HSE06 on r²SCAN geometries predicts that an In atom (neighbours O at 2.07, 2.13, 2.17, 2.19 and 2.22 Å; nearest metal Zn at 3.06 Å; 4.19 Å from the defect) at an O vacancy (charge +1; the missing O was bonded to 1 In and 3 Zn; nearest metals Zn at 2.0 Å, In at 2.1 Å, Zn at 2.2 Å, Zn at 2.5 Å and Zn at 3.4 Å) in non-crystalline InGaZnO₄ (remark: a learned potential made the glass; it may ionize in a larger cell; this form is never the stable one in HSE06) has a site-projected s spin magnetisation (PAW sphere) of 0.004 electrons, an atomic p spin population (PAW sphere) of 0.000 electrons and a d component of the site-projected spin magnetisation (PAW sphere) of 0.000 electrons.
r2SCAN gives a Ga atom (neighbours O at 1.82, 1.84, 1.89 and 1.91 Å; H at 1.79 Å; nearest metal Ga at 3.05 Å; 1.79 Å from the defect) at interstitial H (charge 0; as H on metal; nearest metals Ga at 1.8 Å, Ga at 2.5 Å, Ga at 2.5 Å, Ga at 2.8 Å and Ga at 3.0 Å) in non-crystalline Ga₂O₃ (remark: a learned potential made the glass; this form is never the stable one in HSE06) a site-projected s spin magnetisation (PAW sphere) of -0.009 electrons, an atomic p spin population (PAW sphere) of 0.000 electrons and a d component of the site-projected spin magnetisation (PAW sphere) of 0.026 electrons.
HSE06 on r²SCAN geometries gives an O atom (neighbours Zn at 1.93 Å (which has 4 O), Zn at 2.05 Å (4 O), In at 2.16 Å (6 O), In at 2.23 Å (6 O); 5.12 Å from the defect) at interstitial H (charge 0; as H on metal; nearest metals Zn at 1.7 Å, Zn at 1.7 Å, In at 2.8 Å, Zn at 3.0 Å and In at 3.0 Å) in amorphous In-Zn mixed oxide with a molar In-to-Zn ratio of 1:5 (remark: a learned potential made the glass; the structure isn't a minimum in HSE06; this form is never the stable one in HSE06) a site-projected s spin magnetisation (PAW sphere) of 0.002 electrons and an atomic p spin population (PAW sphere) of 0.092 electrons.
LAK on r²SCAN geometries gives a Ga atom (neighbours O at 1.82, 1.83, 1.88 and 1.92 Å; nearest metal Ga at 3.08 Å; 2.44 Å from the defect) at interstitial H (charge 0; as H on metal; nearest metals In at 2.3 Å, Ga at 2.3 Å, In at 2.4 Å, Ga at 2.4 Å and Ga at 2.9 Å) in amorphous 2:2:1 indium-gallium-zinc oxide (remark: a learned potential made the glass; this form is never the stable one in HSE06) a site-projected s spin magnetisation (PAW sphere) of -0.003 electrons, an atomic p spin population (PAW sphere) of -0.005 electrons and a d component of the site-projected spin magnetisation (PAW sphere) of -0.001 electrons.
LAK on r²SCAN geometries predicts that an In atom (neighbours O at 2.10, 2.16, 2.20 and 2.37 Å; nearest metal Zn at 2.94 Å; 1.84 Å from the defect) with the most spin in its sphere at an O vacancy (charge +1; the missing O was bonded to 2 In and 2 Zn; nearest metals In at 1.8 Å, Zn at 2.0 Å, In at 2.6 Å, Zn at 3.0 Å and Zn at 3.0 Å) in amorphous In-Zn mixed oxide with a molar In-to-Zn ratio of 1:2 (remark: a learned potential made the glass; this form is never the stable one in HSE06) has a site-projected s spin magnetisation (PAW sphere) of 0.097 electrons, an atomic p spin population (PAW sphere) of 0.086 electrons and a d component of the site-projected spin magnetisation (PAW sphere) of 0.004 electrons.
LAK on r²SCAN geometries gives a Ga atom (neighbours O at 1.83, 1.84, 1.85 and 1.89 Å; nearest metal Ga at 3.12 Å; 6.7 Å from the defect) at an O vacancy holding one H (charge 0; as H on metal; the missing O was bonded to 1 In, 1 Ga and 2 Zn; nearest metals Ga at 1.6 Å, Zn at 1.9 Å, In at 2.6 Å, Zn at 2.6 Å and Zn at 3.6 Å) in amorphous In-Ga-Zn oxide (In:Ga:Zn = 1:3:2) (remark: a learned potential made the glass; it may ionize in a larger cell; this form is never the stable one in HSE06) a site-projected s spin magnetisation (PAW sphere) of 0.003 electrons, an atomic p spin population (PAW sphere) of 0.002 electrons and a d component of the site-projected spin magnetisation (PAW sphere) of 0.000 electrons.
HSE06 on r²SCAN geometries predicts that a Zn atom (neighbours O at 1.91, 1.98, 2.29 and 2.30 Å; H at 1.78 Å; nearest metal Ga at 2.87 Å; 1.78 Å from the defect) at an O vacancy holding one H (charge 0; as H on metal; the missing O was bonded to 1 Ga and 2 Zn; nearest metals Ga at 1.8 Å, Zn at 1.9 Å, Zn at 2.1 Å, Zn at 3.2 Å and Zn at 3.2 Å) in amorphous In-Ga-Zn oxide (In:Ga:Zn = 1:1:4) (remark: a learned potential made the glass; this form is never the stable one in HSE06) has a site-projected s spin magnetisation (PAW sphere) of 0.004 electrons, an atomic p spin population (PAW sphere) of 0.007 electrons and a d component of the site-projected spin magnetisation (PAW sphere) of 0.004 electrons.
HSE06 on r²SCAN geometries predicts that an O atom (neighbours Zn at 2.00 Å (which has 4 O), Zn at 2.01 Å (4 O), Zn at 2.05 Å (4 O), In at 2.06 Å (4 O); 2.7 Å from the defect) at an O vacancy (charge +1; the missing O was bonded to 3 In; nearest metals In at 2.1 Å, In at 2.1 Å, In at 2.5 Å, Zn at 2.9 Å and In at 3.3 Å) in amorphous 4:2:3 indium-gallium-zinc oxide (remark: a learned potential made the glass; it may ionize in a larger cell; this form is never the stable one in HSE06) has a site-projected s spin magnetisation (PAW sphere) of 0.011 electrons and an atomic p spin population (PAW sphere) of 0.071 electrons.
r2SCAN gives an O atom (neighbours Ga at 1.84 Å (which has 4 O), Ga at 1.86 Å (4 O), In at 2.13 Å (5 O); 5.37 Å from the defect) at an O vacancy holding one H (charge 0; as H on metal; the missing O was bonded to 3 Ga; nearest metals Ga at 1.7 Å, Ga at 1.8 Å, Ga at 2.2 Å, Ga at 3.4 Å and Ga at 3.5 Å) in amorphous In-Ga mixed oxide with a molar In-to-Ga ratio of 1:5 (remark: a learned potential made the glass; it may ionize in a larger cell; this form is never the stable one in HSE06) a site-projected s spin magnetisation (PAW sphere) of 0.013 electrons and an atomic p spin population (PAW sphere) of 0.044 electrons.
r2SCAN gives an O atom (neighbours Ga at 1.82 Å (which has 3 O), Ga at 1.89 Å (4 O), In at 2.12 Å (6 O); 3.03 Å from the defect) at an O vacancy (charge +1; the missing O was bonded to 1 In and 2 Ga; nearest metals In at 2.1 Å, Ga at 2.2 Å, Ga at 2.4 Å, Ga at 3.2 Å and In at 3.8 Å) in amorphous 3:2:1 indium-gallium-zinc oxide (remark: a learned potential made the glass; this form is never the stable one in HSE06) a site-projected s spin magnetisation (PAW sphere) of 0.008 electrons and an atomic p spin population (PAW sphere) of 0.052 electrons.
HSE06 on r²SCAN geometries predicts that a Zn atom (neighbours O at 1.91, 1.96, 2.01 and 2.17 Å; nearest metal Zn at 2.94 Å; 3.06 Å from the defect) at interstitial H (charge 0; as H on metal; nearest metals Zn at 1.7 Å, Zn at 1.8 Å, Zn at 3.1 Å, Zn at 3.3 Å and Ga at 3.3 Å) in amorphous Ga-Zn mixed oxide with a molar Ga-to-Zn ratio of 1:5 (remark: a learned potential made the glass; the structure isn't a minimum in HSE06; this form is never the stable one in HSE06) has a site-projected s spin magnetisation (PAW sphere) of -0.002 electrons, an atomic p spin population (PAW sphere) of -0.002 electrons and a d component of the site-projected spin magnetisation (PAW sphere) of 0.004 electrons.
r2SCAN gives a Ga atom (neighbours O at 1.88, 1.89, 1.89 and 1.90 Å; nearest metal Ga at 2.96 Å; 2.02 Å from the defect) at an O vacancy holding one H (charge 0; as H on metal; the missing O was bonded to 3 Ga; nearest metals Ga at 1.7 Å, Ga at 1.8 Å, Ga at 2.0 Å, Ga at 3.2 Å and Ga at 3.5 Å) in amorphous Ga-Zn mixed oxide with a molar Ga-to-Zn ratio of 5:1 (remark: a learned potential made the glass; this form is never the stable one in HSE06) a site-projected s spin magnetisation (PAW sphere) of 0.028 electrons, an atomic p spin population (PAW sphere) of 0.022 electrons and a d component of the site-projected spin magnetisation (PAW sphere) of 0.010 electrons.
HSE06 on r²SCAN geometries gives a Ga atom (neighbours O at 1.83, 1.92, 1.92 and 2.12 Å; nearest metal In at 2.94 Å; 1.5 Å from the defect) at an O vacancy (charge +1; the missing O was bonded to 2 Ga and 1 Zn; nearest metals Ga at 1.5 Å, Ga at 1.6 Å, Zn at 3.0 Å, Zn at 3.1 Å and Zn at 3.5 Å) in amorphous 1:3:6 indium-gallium-zinc oxide (remark: a learned potential made the glass; this form is never the stable one in HSE06) a site-projected s spin magnetisation (PAW sphere) of 0.035 electrons, an atomic p spin population (PAW sphere) of 0.036 electrons and a d component of the site-projected spin magnetisation (PAW sphere) of 0.012 electrons.
LAK on r²SCAN geometries predicts that a Zn atom (neighbours O at 1.91, 1.97, 1.97 and 2.07 Å; nearest metal Zn at 2.78 Å; 2.85 Å from the defect) at interstitial H (charge 0; as H on metal; nearest metals Zn at 1.7 Å, In at 2.0 Å, Zn at 2.8 Å, Zn at 2.9 Å and Zn at 3.0 Å) in amorphous 2:1:3 indium-gallium-zinc oxide (remark: a learned potential made the glass; the structure isn't a minimum in HSE06; this form is never the stable one in HSE06) has a site-projected s spin magnetisation (PAW sphere) of -0.002 electrons, an atomic p spin population (PAW sphere) of -0.002 electrons and a d component of the site-projected spin magnetisation (PAW sphere) of 0.001 electrons.
r2SCAN predicts that an In atom (neighbours O at 2.14, 2.14, 2.14, 2.22, 2.24 and 2.32 Å; nearest metal Zn at 3.17 Å; 4.65 Å from the defect) at an O vacancy (charge +1; the missing O was bonded to 1 In, 1 Ga and 1 Zn; nearest metals Ga at 1.7 Å, Zn at 2.0 Å, In at 2.1 Å, In at 3.2 Å and Zn at 3.5 Å) in amorphous 2:3:1 indium-gallium-zinc oxide (remark: a learned potential made the glass; this form is never the stable one in HSE06) has a site-projected s spin magnetisation (PAW sphere) of 0.002 electrons, an atomic p spin population (PAW sphere) of 0.001 electrons and a d component of the site-projected spin magnetisation (PAW sphere) of 0.000 electrons.
LAK on r²SCAN geometries predicts that an O atom (neighbours In at 2.11 Å (which has 5 O), In at 2.13 Å (6 O), In at 2.26 Å (7 O), In at 2.31 Å (6 O); 2.81 Å from the defect) at an O vacancy (charge +1; the missing O was bonded to 3 In; nearest metals In at 2.0 Å, In at 2.1 Å, In at 2.3 Å, In at 3.3 Å and Ga at 3.6 Å) in amorphous In-Ga-Zn oxide (In:Ga:Zn = 3:1:1) (remark: a learned potential made the glass; it may ionize in a larger cell; this form is never the stable one in HSE06) has a site-projected s spin magnetisation (PAW sphere) of 0.004 electrons and an atomic p spin population (PAW sphere) of 0.028 electrons.
r2SCAN predicts that an In atom (neighbours O at 2.14, 2.18, 2.18, 2.20 and 2.20 Å; nearest metal In at 3.26 Å; 4.83 Å from the defect) at an O vacancy (charge +1; the missing O was bonded to 2 In, 1 Ga and 1 Zn; nearest metals Ga at 2.1 Å, In at 2.2 Å, In at 2.5 Å, Zn at 2.5 Å and In at 3.5 Å) in amorphous 5:1:3 indium-gallium-zinc oxide (remark: a learned potential made the glass; the structure isn't a minimum in HSE06; it may ionize in a larger cell; this form is never the stable one in HSE06) has a site-projected s spin magnetisation (PAW sphere) of 0.005 electrons, an atomic p spin population (PAW sphere) of 0.001 electrons and a d component of the site-projected spin magnetisation (PAW sphere) of 0.000 electrons.
LAK on r²SCAN geometries predicts that an O atom (neighbours Ga at 1.77 Å (which has 3 O), Zn at 1.96 Å (5 O), Zn at 1.99 Å (4 O); 2.62 Å from the defect) at an O vacancy holding two H (charge +1; as two H on metals; the missing O was bonded to 2 Ga and 1 Zn; nearest metals Zn at 1.8 Å, Ga at 1.9 Å, Ga at 2.2 Å, Ga at 3.0 Å and Ga at 3.3 Å) in amorphous Ga-Zn oxide (Ga:Zn = 2:1) (remark: a learned potential made the glass; the structure isn't a minimum in HSE06; this form is never the stable one in HSE06) has a site-projected s spin magnetisation (PAW sphere) of 0.002 electrons and an atomic p spin population (PAW sphere) of 0.093 electrons.
r2SCAN predicts that an In atom (neighbours O at 2.05, 2.14, 2.15, 2.17 and 2.19 Å; nearest metal In at 3.25 Å; 5.21 Å from the defect) at an O vacancy holding one H (charge 0; as H on metal; the missing O was bonded to 3 In and 1 Ga; nearest metals In at 2.1 Å, In at 2.4 Å, Ga at 2.6 Å, In at 3.0 Å and In at 3.0 Å) in amorphous 4:1:1 indium-gallium-zinc oxide (remark: a learned potential made the glass; this form is never the stable one in HSE06) has a site-projected s spin magnetisation (PAW sphere) of 0.002 electrons, an atomic p spin population (PAW sphere) of 0.002 electrons and a d component of the site-projected spin magnetisation (PAW sphere) of 0.001 electrons.
r2SCAN predicts that an H atom (neighbours Zn at 1.69 Å (which has 4 O), In at 2.07 Å (5 O); nearest O at 2.32 and 2.45 Å) at interstitial H (charge 0; as H on metal; nearest metals Zn at 1.7 Å, In at 2.1 Å, Zn at 2.6 Å, In at 2.8 Å and In at 3.0 Å) in amorphous 2:1:1 indium-gallium-zinc oxide (remark: a learned potential made the glass; the structure isn't a minimum in HSE06; this form is never the stable one in HSE06) has a site-projected s spin magnetisation (PAW sphere) of 0.144 electrons.
r2SCAN gives an In atom (neighbours O at 2.14, 2.16, 2.20, 2.35 and 2.54 Å; nearest metal In at 3.05 Å; 2.26 Å from the defect) with the most spin in its sphere at an O vacancy (charge +1; the missing O was bonded to 4 In; nearest metals In at 2.2 Å, In at 2.3 Å, In at 2.3 Å, Ga at 3.3 Å and Ga at 3.6 Å) in amorphous In-Ga oxide (In:Ga = 1:2) (remark: a learned potential made the glass; it may ionize in a larger cell; this form is never the stable one in HSE06) a site-projected s spin magnetisation (PAW sphere) of 0.079 electrons, an atomic p spin population (PAW sphere) of 0.031 electrons and a d component of the site-projected spin magnetisation (PAW sphere) of 0.010 electrons.
LAK on r²SCAN geometries gives a Ga atom (neighbours O at 1.85, 1.87, 1.96 and 2.24 Å; nearest metal Ga at 2.89 Å; 1.81 Å from the defect) with the most spin in its sphere at an O vacancy (charge +1; the missing O was bonded to 2 Ga and 1 Zn; nearest metals Ga at 1.8 Å, Ga at 1.9 Å, Zn at 2.6 Å, Ga at 3.5 Å and Ga at 3.8 Å) in amorphous Ga-Zn oxide (Ga:Zn = 1:1) (remark: a learned potential made the glass; this form is never the stable one in HSE06) a site-projected s spin magnetisation (PAW sphere) of 0.064 electrons, an atomic p spin population (PAW sphere) of 0.077 electrons and a d component of the site-projected spin magnetisation (PAW sphere) of 0.007 electrons.
r2SCAN gives a Zn atom (neighbours O at 1.93, 2.07, 2.10 and 2.20 Å; nearest metal Ga at 2.86 Å; 1.91 Å from the defect) at an O vacancy (charge +1; the missing O was bonded to 2 Ga and 1 Zn; nearest metals Ga at 1.7 Å, Zn at 1.9 Å, Zn at 2.5 Å, Ga at 3.2 Å and Zn at 3.6 Å) in amorphous Ga-Zn mixed oxide with a molar Ga-to-Zn ratio of 1:2 (remark: a learned potential made the glass; this form is never the stable one in HSE06) a site-projected s spin magnetisation (PAW sphere) of 0.021 electrons, an atomic p spin population (PAW sphere) of 0.029 electrons and a d component of the site-projected spin magnetisation (PAW sphere) of 0.017 electrons.
HSE06 on r²SCAN geometries gives an In atom (neighbours O at 2.11, 2.11, 2.13, 2.13 and 2.18 Å; nearest metal Zn at 3.00 Å; 3.53 Å from the defect) at interstitial H (charge 0; as H on metal; nearest metals Zn at 1.7 Å, Zn at 2.1 Å, Zn at 2.5 Å, Zn at 2.8 Å and Zn at 3.1 Å) in amorphous In-Zn mixed oxide with a molar In-to-Zn ratio of 1:3 (remark: a learned potential made the glass; the structure isn't a minimum in HSE06; this form is never the stable one in HSE06) a site-projected s spin magnetisation (PAW sphere) of -0.001 electrons, an atomic p spin population (PAW sphere) of -0.001 electrons and a d component of the site-projected spin magnetisation (PAW sphere) of 0.001 electrons.
r2SCAN predicts that an In atom (neighbours O at 2.14, 2.15, 2.26 and 2.26 Å; H at 2.23 Å; nearest metal Zn at 3.02 Å; 1.71 Å from the defect) with the most spin in its sphere at an O vacancy holding one H (charge 0; as H on metal; the missing O was bonded to 2 In, 1 Ga and 1 Zn; nearest metals In at 1.7 Å, Zn at 1.9 Å, Ga at 2.5 Å, In at 2.7 Å and Zn at 3.9 Å) in amorphous 1:2:1 indium-gallium-zinc oxide (remark: a learned potential made the glass; this form is never the stable one in HSE06) has a site-projected s spin magnetisation (PAW sphere) of 0.094 electrons, an atomic p spin population (PAW sphere) of 0.057 electrons and a d component of the site-projected spin magnetisation (PAW sphere) of 0.005 electrons.